DFT results

- monoclinic gallia, Ir substitutional on Ga (IrGa), Ga site with O coordination number 6 and average bond distance 2.00 Å, supercell moment 1 μB for charge +1, 0 μB for charge 0: DD-r2SCAN (remark: such values missed their lab check) relaxation energy in charge state +1, from the equilibrium geometry of charge state 0 0.82 eV, Huang–Rhys factor S for relaxation in charge state +1 from the geometry of charge state 0 14, effective phonon frequency ħΩ for charge state +1 in the +1/0 configuration coordinate diagram 53 meV, relaxation energy in charge state 0, from the equilibrium geometry of charge state +1 0.84 eV, Huang–Rhys factor S for relaxation in charge state 0 from the geometry of charge state +1 14, effective phonon frequency ħΩ for charge state 0 in the +1/0 configuration coordinate diagram 52 meV
- zinc-blende GeSi, Pd substitutional on Si (PdSi): r2SCAN with HSE06 band edges (remark: unreliable, as a larger cell changes the relaxation energy greatly) Franck-Condon shift dFC for capture of a hole by a center of charge -1 0.16 eV
- quartz (silicon(IV) oxide) in P3_221, #154, complex formed by an Al substitutional on Si and a Zr substitutional on Si (AlSi–ZrSi), μ_tot(q = 0) = 1 μB, μ_tot(q = -1) = 0 μB: HISS (remark: the pair isn't bound at some charges; such values missed their lab check) relaxation energy in charge state 0, from the equilibrium geometry of charge state -1 1.46 eV, Huang–Rhys factor S for relaxation in charge state 0 from the geometry of charge state -1 41, effective phonon frequency ħΩ for charge state 0 in the 0/-1 configuration coordinate diagram 30 meV, relaxation energy in charge state -1, from the equilibrium geometry of charge state 0 1.71 eV, Huang–Rhys factor S for relaxation in charge state -1 from the geometry of charge state 0 42, effective phonon frequency ħΩ for charge state -1 in the 0/-1 configuration coordinate diagram 35 meV
- 4H-carborundum, complex formed by a Ga substitutional on Si and a Si vacancy defect (GaSi–VSi), hh configuration (hexagonal Si site + hexagonal Si site), total magnetic moment 1 μB for q = 0 and 2 μB for q = -1, metastable configuration for q = -1: HSE06 (remark: the same atoms are lower as another defect; may be a broken-symmetry spin state; the spin is unsure; the pair isn't bound at some charges; such values missed their lab check) relaxation energy in charge state 0, from the equilibrium geometry of charge state -1 0.28 eV, Huang–Rhys factor S for relaxation in charge state 0 from the geometry of charge state -1 4.8, effective phonon frequency ħΩ for charge state 0 in the 0/-1 configuration coordinate diagram 46 meV, relaxation energy in charge state -1, from the equilibrium geometry of charge state 0 0.32 eV, Huang–Rhys factor S for relaxation in charge state -1 from the geometry of charge state 0 5.5, effective phonon frequency ħΩ for charge state -1 in the 0/-1 configuration coordinate diagram 48 meV
- ZnO (zinc monoxide), C substitutional on O (CO), μ_tot(q = +4) = 0 μB, μ_tot(q = +3) = 1 μB: HISS (remark: the same atoms are lower as another defect; one charge is never the lowest (negative U); an unsure charge correction; from an extrapolated curve; such values missed their lab check) relaxation energy in charge state +3, from the equilibrium geometry of charge state +4 1.16 eV, Huang–Rhys factor S for relaxation in charge state +3 from the geometry of charge state +4 59
- C (carbon) in Fd-3m, #227, substitutional Na dopant (NaC), μ_tot(q = -2) = 1 μB, μ_tot(q = -3) = 0 μB: r2SCAN (remark: an unsure charge correction; from an extrapolated curve; such values missed their lab check) relaxation energy in charge state -2, from the equilibrium geometry of charge state -3 0.04 eV, Huang–Rhys factor S for relaxation in charge state -2 from the geometry of charge state -3 1.3
- h-boron nitride in P6_3/mmc, #194, B vacancy defect (VB), total magnetic moment 1 μB for q = -2 and 0 μB for q = -3, metastable configuration at q = -3: HISS (remark: an unsure charge correction; such values missed their lab check) relaxation energy in charge state -2, from the equilibrium geometry of charge state -3 0.64 eV, Huang–Rhys factor S for relaxation in charge state -2 from the geometry of charge state -3 15, effective phonon frequency ħΩ for charge state -2 in the -2/-3 configuration coordinate diagram 37 meV, relaxation energy in charge state -3, from the equilibrium geometry of charge state -2 0.56 eV, Huang–Rhys factor S for relaxation in charge state -3 from the geometry of charge state -2 14, effective phonon frequency ħΩ for charge state -3 in the -2/-3 configuration coordinate diagram 34 meV
- GaP (gallium monophosphide), P vacancy defect (VP), μ_tot(q = -1) = 0 μB, μ_tot(q = -2) = 1 μB: DD-r2SCAN (remark: one charge is never the lowest (negative U); such values missed their lab check) relaxation energy in charge state -1, from the equilibrium geometry of charge state -2 0.34 eV, Huang–Rhys factor S for relaxation in charge state -1 from the geometry of charge state -2 22, effective phonon frequency ħΩ for charge state -1 in the -1/-2 configuration coordinate diagram 15 meV, relaxation energy in charge state -2, from the equilibrium geometry of charge state -1 0.24 eV, Huang–Rhys factor S for relaxation in charge state -2 from the geometry of charge state -1 17, effective phonon frequency ħΩ for charge state -2 in the -1/-2 configuration coordinate diagram 13 meV
- Si (elemental silicon), complex formed by a substitutional Te dopant and an O interstitial defect (Te_Si–O_i), μ_tot(q = +1) = 1 μB, μ_tot(q = 0) = 0 μB: HISS (remark: depends on the cell's size; such values missed their lab check) relaxation energy in charge state +1, from the equilibrium geometry of charge state 0 0.01 eV, Huang–Rhys factor S for relaxation in charge state +1 from the geometry of charge state 0 0.50, effective phonon frequency ħΩ for charge state +1 in the +1/0 configuration coordinate diagram 25 meV, relaxation energy in charge state 0, from the equilibrium geometry of charge state +1 0.01 eV, Huang–Rhys factor S for relaxation in charge state 0 from the geometry of charge state +1 0.48, effective phonon frequency ħΩ for charge state 0 in the +1/0 configuration coordinate diagram 24 meV
- baddeleyite-type hafnium dioxide, complex formed by a N substitutional on O and a N substitutional on O (NO–NO), O sites with 3 Hf ligands, mean bond length 2.08 Å, and 3 Hf ligands, mean bond length 2.08 Å, net spin moment 2 μB when the charge is +2 and 1 μB when it is +1: DD-r2SCAN (remark: the spin is unsure; such values missed their lab check) relaxation energy in charge state +2, from the equilibrium geometry of charge state +1 1.34 eV, Huang–Rhys factor S for relaxation in charge state +2 from the geometry of charge state +1 33, effective phonon frequency ħΩ for charge state +2 in the +2/+1 configuration coordinate diagram 36 meV, relaxation energy in charge state +1, from the equilibrium geometry of charge state +2 1.28 eV, Huang–Rhys factor S for relaxation in charge state +1 from the geometry of charge state +2 32, effective phonon frequency ħΩ for charge state +1 in the +2/+1 configuration coordinate diagram 35 meV
- beta-trisilicon tetranitride, complex formed by a Ge substitutional on Si and a H interstitial defect (Ge_Si–H_i), μ_tot(q = 0) = 1 μB, μ_tot(q = -1) = 0 μB: r2SCAN (remark: it has rearranged away from the named sites; one charge is never the lowest (negative U); such values missed their lab check) relaxation energy in charge state 0, from the equilibrium geometry of charge state -1 0.95 eV, Huang–Rhys factor S for relaxation in charge state 0 from the geometry of charge state -1 24, effective phonon frequency ħΩ for charge state 0 in the 0/-1 configuration coordinate diagram 34 meV, relaxation energy in charge state -1, from the equilibrium geometry of charge state 0 1.11 eV, Huang–Rhys factor S for relaxation in charge state -1 from the geometry of charge state 0 28, effective phonon frequency ħΩ for charge state -1 in the 0/-1 configuration coordinate diagram 35 meV
- α-dibismuth tritelluride, Pd substitutional on Bi (PdBi): HSE06 (remark: a charge may not be stable; unreliable, as a larger cell changes the relaxation energy greatly; this method missed its lab check on levels) relaxation energy for electron capture in charge state 0 0.34 eV, average vibrational quantum for electron capture by a centre of charge 0 9 meV